Computed values

LDA predicts that Se (space group Pm-3m) has a mean density of states in a window of roughly ±0.2 eV centred on EF of 0.477 states/eV per atom and a Fermi-surface average of vF of 16.48 10⁵ m/s.
TPSS predicts that AuCuSn2 (space group P-3m1) (-3.6% uniaxial strain along [0001], other dimensions held) has a mean density of states in a window of roughly ±0.2 eV centred on EF of 0.303 states/eV per atom and a Fermi-surface average of vF of 11.85 10⁵ m/s.
RPBE predicts that Hf2Pd (space group I4/mmm) (at the lattice parameters of Hf2Cu) has a mean density of states in a window of roughly ±0.2 eV centred on EF of 0.758 states/eV per atom and a Fermi-surface average of vF of 3.831 10⁵ m/s.
r2SCAN gives HfNb2C2Si (space group P3m1) a mean density of states in a window of roughly ±0.2 eV centred on EF of 0.404 states/eV per atom.
PBE gives IrAgCd4Ga2 (space group R3m) a mean density of states in a window of roughly ±0.2 eV centred on EF of 0.398 states/eV per atom.
r²SCAN+rVV10 predicts that PbSiCSn (space group R3m) (at the lattice parameters of GeSiCSn) has a mean density of states in a window of roughly ±0.2 eV centred on EF of 0.306 states/eV per atom.
r2SCAN gives Fe3CoNi2 (space group C2/m) (uniaxial [001] strain of +2%) a mean density of states in a window of roughly ±0.2 eV centred on EF of 0.829 states/eV per atom, a spin polarisation near the Fermi level of -67.40 % and a maximum local spin moment of 2.922 μB.
LDA gives a 2D slab of ReSSe (at the lattice parameters of WSSe) a mean density of states in a window of roughly ±0.2 eV centred on EF of 1.041 states/eV per atom.
PBE predicts that antiperovskite Ti3InC has a mean density of states in a window of roughly ±0.2 eV centred on EF of 0.699 states/eV per atom.
LDA gives rutile MoO2 (space group P42/mnm) a mean density of states in a window of roughly ±0.2 eV centred on EF of 0.953 states/eV per atom, a spin polarisation near the Fermi level of 30.96 % and a maximum local spin moment of 0.753 μB.
PBE+D2 predicts that Li2Si (space group R-3m) has a mean density of states in a window of roughly ±0.2 eV centred on EF of 0.182 states/eV per atom.
PBE predicts that MnCoPtNi (space group Pmmm) (biaxially strained by -2.25% in the (100) plane) has a mean density of states in a window of roughly ±0.2 eV centred on EF of 1.046 states/eV per atom, a Fermi-surface average of vF of 2.662 10⁵ m/s, a spin polarisation near the Fermi level of 31.26 % and a maximum local spin moment of 2.850 μB.
PBE predicts that Sn3Ge3Pb4 (space group Imm2) has a mean density of states in a window of roughly ±0.2 eV centred on EF of 0.205 states/eV per atom, a VRH shear modulus G of 15.89 GPa, a Hill-averaged Young's modulus of 41.13 GPa, a ν (Hill average) of 0.294, a vL (polycrystal) of 2.873 km s⁻¹ and an aggregate shear-wave velocity VS of 1.552 km s⁻¹.
PBE gives Ni5AuSn2 (space group Amm2) a mean density of states in a window of roughly ±0.2 eV centred on EF of 0.597 states/eV per atom.
PBE gives CaF2-type CoSi2 (biaxially strained by -1.5% in the (111) plane) a mean density of states in a window of roughly ±0.2 eV centred on EF of 0.345 states/eV per atom, a Fermi-surface average of vF of 7.382 10⁵ m/s, a strain energy of 6.060 meV per atom and an avg. in-plane stress (+ = tension) of -4.924 GPa.
r2SCAN gives Ag2PdPbO4 (space group I-4m2) (1.5 GPa) a mean density of states in a window of roughly ±0.2 eV centred on EF of 0.408 states/eV per atom.